Calculated properties

1. (0 0 1) LaTi3VN5 surface (Pmmn): r²SCAN surface energy σ 0.87 J m-2
2. (0001) MgZr2N surface (R-3m): r²SCAN surface energy σ 1.28 J m-2
3. MgF2 (Fd-3m), (111) surface: r2SCAN+rVV10 (remark: may be polar) surface energy σ 0.80 J m-2
4. IrGe2 (Cmce), (201) surface: r²SCAN surface energy σ 1.22 J m-2
5. (0 0 1) Na3La(O2)3 surface (P1): r²SCAN surface energy σ 0.63 J m-2
6. AgCu2Se2 (P-421m), (102) surface: r²SCAN surface energy σ 0.36 J m-2
7. (11-26) La2BeGeO6 surface (R-3): r²SCAN surface energy σ 0.95 J m-2
8. (0 1 1) Cr2C surface (Pnnm): r²SCAN surface energy σ 2.41 J m-2